First-principles data

trigonal CoZn₅O₆ (P3m1) by DFT (LDA) -> theoretical bandgap 0.0 eV
monoclinic Na₂ZnHfO₄ (C2/m), +1.2% shear, axes [010] and [100] by PBE0 -> theoretical smallest valence-to-conduction band gap at the same k-point 5.801 eV
trigonal Hf₂MoN₃ (P3̄m1) by DFT (LDA) -> N(E) within ~0.2 eV of EF 0.445 states/eV per atom
orthorhombic CuSe by DFT-PBEsol -> N(E) within ~0.4 eV of EF 0.354 states/eV per atom
hexagonal Ta₂Co₃Sb₄ (P6₃/mmc) by DFT-PBE -> average volume per atom 20 Å^3/atom
rhombohedral Fe₃TeO₆ (R3̄) by CHGNet 0.3.0 (machine-learned potential) (remark: not the ground state; doubtful: it relaxed to a cell whose proportions differ from the given one's by over 8%) -> bulk modulus B0 107 GPa
calcite-type FeBO₃, non-spin-polarized by DFT-r2SCAN -> N(E) within ~0.2 eV of EF 0.880 states/eV per atom
GeSb₂Se₂Te₂, 2D sheet, uniaxial ε = -1.5% along the shortest lattice translation by HSE06@PBE (remark: doubtful) -> valence band maximum below the vacuum level 6.1 eV
orthorhombic TiNbMo₂ (Imm2) by DFT-PBE -> N(E) within ~0.2 eV of EF 0.884 states/eV per atom
4H-SnS₂ by DFT (LDA) -> average volume per atom 22 Å^3/atom
tetragonal Ba₂ZrPbO₆ (P4/mmm), under uniaxial strain of +1% in the [001] direction by DFT-r2SCAN -> effective mass of electrons 0.22 m_e
trigonal ordered Si₀.₅Ge₀.₅ (P3m1) by DFT-r2SCAN -> average volume per atom 21 Å^3/atom